Q: What does DFT (r2SCAN) give for KIrSe2 (R3m, rhombohedral)?
A: The formation enthalpy is -0.77 eV per atom.

Task: estimate the DFT (LDA) result for ScTiNi2 (P4/mmm, tetragonal).
Answer: average DOS within approximately ±0.2 eV of the Fermi level 0.982 states/eV per atom and mean Fermi speed 3.183 10⁵ m/s

Task: estimate the hybrid DFT (HSE06) result for GaSc2BP4 (Pm, monoclinic).
Answer: average DOS within approximately ±0.2 eV of the Fermi level 0.095 states/eV per atom

Q: What does mBEEF give for TaIr (P4/mmm) (+1.5% uniaxial strain along [100])?
A: The average DOS within approximately ±0.2 eV of the Fermi level is 0.689 states/eV per atom, the mean Fermi speed is 6.665 10⁵ m/s, the E_strain is 3.847 meV atom⁻¹ and the uniaxial stress (+ tensile, − compressive) is 5.396 GPa.